Computed values

Task: estimate the r2SCAN result for AlMn (space group P4/mmm, No. 123) (remark: not the ground state; doubtful: it relaxed to a cell whose proportions differ from the given one's by over 8%).
Answer: magnetic moment 0.0 μB/atom

Task: estimate the PBEsol result for willemite-II trisilicon tetranitride (-1.2% biaxial strain in the (111) plane).
Answer: electron effective mass 0.59 m_e
As measured, Si3N4 (amorphous) has an electron mass of 0.5 m_e (film, approximate value).